DFT results

Task: estimate the DFT (r2SCAN) result for SrY2In3 (P4/mmm) (remark: metallic, and in good metals electrons carry most of the heat).
Answer: ratio of bulk to shear moduli (K/G) 2.30, longitudinal elastic wave velocity (v<sub>l</sub>) 3.57 km s⁻¹, shear wave velocity 1.87 km s⁻¹, average sound velocity 2.10 km s⁻¹, Debye characteristic temperature 204 K and amorphous limit of the lattice thermal conductivity 0.44 W/m·K

Q: What does DFT (r2SCAN) give for CN (Pnnm)?
A: The ratio of bulk to shear moduli (K/G) is 1.03, the longitudinal elastic wave velocity (v<sub>l</sub>) is 15.3 km s⁻¹, the shear wave velocity is 9.98 km s⁻¹, the average sound velocity is 10.9 km s⁻¹, the Debye characteristic temperature is 1779 K and the amorphous limit of the lattice thermal conductivity is 5.9 W/m·K.

Q: What does DFT (r2SCAN) give for AlMn<sub>5</sub>Ta<sub>2</sub>B<sub>2</sub> (P4/mbm) (remark: metallic, and in good metals electrons carry most of the heat)?
A: The ratio of bulk to shear moduli (K/G) is 1.50, the longitudinal elastic wave velocity (v<sub>l</sub>) is 6.06 km s⁻¹, the shear wave velocity is 3.60 km s⁻¹, the average sound velocity is 3.99 km s⁻¹, the Debye characteristic temperature is 524 K and the amorphous limit of the lattice thermal conductivity is 1.4 W/m·K.

Q: What does DFT (r2SCAN) give for Al<sub>2</sub>AuZr (Cmcm) (remark: metallic, and in good metals electrons carry most of the heat)?
A: The ratio of bulk to shear moduli (K/G) is 2.36, the longitudinal elastic wave velocity (v<sub>l</sub>) is 5.05 km s⁻¹, the shear wave velocity is 2.63 km s⁻¹, the average sound velocity is 2.94 km s⁻¹, the Debye characteristic temperature is 336 K and the amorphous limit of the lattice thermal conductivity is 0.84 W/m·K.